optB88-vdW//rev-vdW-DF2 predicts that the reaction IrCp(CO)2* → Ir(CO)2* + (Cp)* on Ir(111) precovered with 5.6 CO per nm² (surface cell area 1.61 nm²) (remark: the same calculation in rev-vdW-DF2 missed its lab check on clean surfaces' barriers; an adsorbate's ring lies on the surface, and has nearly left its metal) has an ETS − EIS, with the adsorbed reactant as initial state of 0.53 eV.
r2SCAN+rVV10//rev-vdW-DF2 gives the reaction NH3* → NH2* + H* on Ru(10-15) precovered with 1.8 (Cp) per nm² (1.69 nm² cell) (remark: the same calculation in rev-vdW-DF2 missed its lab check on clean surfaces' barriers) an ETS − EIS, with the adsorbed reactant as initial state of 0.86 eV and an Ea of the reverse step, with the products adsorbed apart as the reference of 1.66 eV.
RPBE//rev-vdW-DF2 gives the reaction CH3CH(CH3)OH* → CH3CH(CH2)OH* + H* on Mo(110) precovered with 10.7 CO per nm² (1.12 nm² cell) (remark: the reactant is unbound in this method, so this means little) an ETS − EIS, with the adsorbed reactant as initial state of 2.98 eV.
RPBE//rev-vdW-DF2 gives the surface reaction SiCl2I2_ads → SiCl2I_ads + I_ads on NiSi(010) terminated by both Ni and Si atoms (axis convention b < a < c) (remark: the reactant is unbound in this method, so this means little) an ETS − EIS, with the adsorbed reactant as initial state of 0.23 eV.
optB88-vdW//rev-vdW-DF2 gives C2H6(ads) → C2H5(ads) + H(ads) on Al/Cu-terminated η2-CuAl(001) in the b < c < a axis setting (remark: the same calculation in rev-vdW-DF2 missed its lab check) an ETS − EIS, with the adsorbed reactant as initial state of 1.36 eV and a transition-state energy referenced to the vapor-phase reactant of 1.08 eV.
r2SCAN+rVV10//rev-vdW-DF2 gives the reaction Al(hfac)Cl2* → Al(hfac)Cl* + Cl* on Al/Cu-terminated θ-CuAl2(101) (hfac: hexafluoroacetylacetonate) (remark: the same calculation in rev-vdW-DF2 missed its lab check; the surface itself rearranges; an earlier saddle may be higher) an ETS − EIS, with the adsorbed reactant as initial state of 0.11 eV.
r2SCAN+rVV10//rev-vdW-DF2 predicts that the reaction Al(C2H5)2(acac)* → Al(C2H5)(acac)* + C2H5* on Al-terminated NiAl(100) (acac: acetylacetonate) (remark: the same calculation in rev-vdW-DF2 missed its lab check) has an ETS − EIS, with the adsorbed reactant as initial state of 0.26 eV and a transition-state energy referenced to the vapor-phase reactant of -3.31 eV.
rev-vdW-DF2 gives the reaction Ru(cyclo[C(CH2CH2)CHCHCHCH])(EtCp)* → Ru(EtCp)* + cyclo[C(CH2CH2)CHCHCHCH]* on Al/Ru-terminated RuAl(110) (remark: this method missed its lab check; an adsorbate's ring lies on the surface, and has nearly left its metal) an ETS − EIS, with the adsorbed reactant as initial state of 0.61 eV.
r2SCAN+rVV10//rev-vdW-DF2 predicts that the reaction Ti(N(CH3)2)2Cl2* → Ti(N(CH3)2)2Cl* + Cl* on Si-terminated C54-TiSi2(111) precovered with 3.7 N(CH3)2 per nm² (surface cell area 1.36 nm²) (remark: the same calculation in rev-vdW-DF2 missed its lab check on clean surfaces' barriers; the saddle has no imaginary mode on a rigid slab; the surface itself rearranges; the layer rearranges into a higher form than its reference, and a lower one may exist) has an ETS − EIS, with the adsorbed reactant as initial state of 1.87 eV and a transition-state energy referenced to the vapor-phase reactant of 1.34 eV.
optB88-vdW//rev-vdW-DF2 gives the reaction AlH2(dmap)* → AlH2* + dmap* on Al-terminated Ni2Al3(10-11) (dmap: 1-dimethylamino-2-propoxide) (remark: the same calculation in rev-vdW-DF2 missed its lab check; the surface itself rearranges; the barrier may be too low, as DFT didn't follow the whole path; DFT didn't follow the whole path) an ETS − EIS, with the adsorbed reactant as initial state of 1.43 eV and a transition-state energy referenced to the vapor-phase reactant of -1.11 eV.
r2SCAN+rVV10//rev-vdW-DF2 predicts that the reaction Rh(C2H4)2(acac)* → Rh(CH3C(O)CHC(CH2)O)(C2H4)2* + H* on Rh(211) precovered with 5.6 Al per nm² (1.78 nm² cell, acac: acetylacetonate) (remark: the same calculation in rev-vdW-DF2 missed its lab check on clean surfaces' barriers; it may split as it lands; the slab's lower magnetic state isn't used) has an ETS − EIS, with the adsorbed reactant as initial state of 0.18 eV.
RPBE//rev-vdW-DF2 predicts that the reaction TaCp(CO)3* → Ta(CO)3* + (Cp)* on N-terminated ε-TaN(10-11) has an ETS − EIS, with the adsorbed reactant as initial state of 0.13 eV.
RPBE//rev-vdW-DF2 gives SiCl2CH3* dissociation into CH3* and SiCl2* on the Co/Si-terminated CoSi2(110) surface an ETS − EIS, with the adsorbed reactant as initial state of 1.06 eV.
optB88-vdW//rev-vdW-DF2 gives the reaction IrCl(CO)3* → IrCl(CO)2* + CO* on Si-terminated IrSi(011) (axes b < a < c) precovered with 7.6 Cl per nm² (surface cell area 1.57 nm²) (remark: the same calculation in rev-vdW-DF2 missed its lab check on clean surfaces' barriers; a bond is so stretched that an adsorbate may be little more than its pieces; the layer rearranges into a higher form than its reference, and a lower one may exist; an adsorbed state may be short-lived; it may split as it lands) an ETS − EIS, with the adsorbed reactant as initial state of 0.52 eV.
rev-vdW-DF2 gives *CH3NCH2 → *CH3NCH + *H on Mo5Si3(110) (Si-terminated) (remark: this method missed its lab check; the barrier may be too low, as DFT didn't follow the whole path) an ETS − EIS, with the adsorbed reactant as initial state of 1.14 eV and a transition-state energy referenced to the vapor-phase reactant of -1.15 eV.
optB88-vdW//rev-vdW-DF2 gives the reaction Zr(CH3)(Cp)* → Zr(CH3)* + (Cp)* on Al-terminated D023-ZrAl3(110) (remark: the same calculation in rev-vdW-DF2 missed its lab check) an ETS − EIS, with the adsorbed reactant as initial state of 2.33 eV.